DFT results

rock salt cesium bromide [Fm-3m] by r2SCAN -> atomic volume 49.1 Å³ per atom
Sn3GeO8 [Immm] by rigid-ion Morse (force field) -> atomic volume 11.3 Å³ per atom